CrRh4 in I4/m, no. 87 was studied in PBEsol (remark: without LO-TO splitting), where its maximum zone-center phonon frequency (no LO-TO splitting) equals 234 1/cm. Within rVV10, NbFe2Te3 in P2_1/m, no. 11 (remark: without LO-TO splitting) is found to have a maximum zone-center phonon frequency (no LO-TO splitting) of 256 1/cm. Within PET-OMat-S (machine-learned potential), CrIr2 in Cmcm, no. 63 (remark: without LO-TO splitting) is found to have a maximum zone-center phonon frequency (no LO-TO splitting) of 277 1/cm. Within MACE-MPA-0 (machine-learned potential), Cr3Fe in R-3m (remark: without LO-TO splitting) is found to have a maximum zone-center phonon frequency (no LO-TO splitting) of 287 1/cm. Within PET-OMat-S (machine-learned potential), Fe2Ni7 in P-31m, no. 162 (remark: without LO-TO splitting) is found to have a maximum zone-center phonon frequency (no LO-TO splitting) of 282 1/cm. Within PBEsol, Bi2InS4I in C2/m, no. 12 (remark: without LO-TO splitting) is found to have a maximum zone-center phonon frequency (no LO-TO splitting) of 277 1/cm. Within PBEsol, LiBaInCl6 in P312 (remark: without LO-TO splitting) is found to have a maximum zone-center phonon frequency (no LO-TO splitting) of 275 1/cm. Within PBEsol, Y5ScCu4 in P4/mmm, no. 123 (remark: without LO-TO splitting) is found to have a maximum zone-center phonon frequency (no LO-TO splitting) of 172 1/cm.